{"compound": "SrAcCuSe3", "space_group": "Cmcm", "method": "HSE06", "formation energy per atom [eV/atom]": -1.8}
{"compound": "BaAuBi", "space_group": "P6_3/mmc", "method": "r2SCAN", "formation energy per atom [eV/atom]": -0.9}
{"compound": "Th2Pd2Sn", "space_group": "P4/mbm", "method": "r2SCAN", "formation energy per atom [eV/atom]": -0.9}
{"compound": "V2OF5", "space_group": "C2", "method": "r2SCAN+U", "formation energy per atom [eV/atom]": -3.0}
{"compound": "Ba3In2UO9", "space_group": "P-3m1", "method": "r2SCAN", "formation energy per atom [eV/atom]": -2.8}
{"compound": "YScPt2", "space_group": "Pmn21", "method": "r2SCAN", "formation energy per atom [eV/atom]": -1.3}
{"compound": "Ac3BiTe6", "space_group": "R-3c", "method": "r2SCAN+rVV10", "formation energy per atom [eV/atom]": -1.4}
{"compound": "YAlH3F9", "space_group": "R3", "method": "r2SCAN", "formation energy per atom [eV/atom]": -3.0}
{"compound": "Ca2Mn2CuAs3", "space_group": "P6_3/mmc", "method": "r2SCAN", "formation energy per atom [eV/atom]": -0.9}
{"compound": "Cu3AsS4", "space_group": "I-42m", "method": "r2SCAN+rVV10", "formation energy per atom [eV/atom]": -0.3, "measured": "Cu3AsS4 (enargite, Pmn21): formation enthalpy -179 kJ/mol (298.15 K)"}
{"compound": "KTiF3", "space_group": "I4/mcm", "method": "r2SCAN+rVV10", "formation energy per atom [eV/atom]": -3.1}
{"compound": "calcium metaborate (CaB2O4)", "space_group": "Ima2", "method": "r2SCAN", "formation energy per atom [eV/atom]": -2.9, "measured": "CaB2O4 (Pbcn): formation enthalpy -2031 kJ/mol, or -3.0071 eV/atom (298 K)"}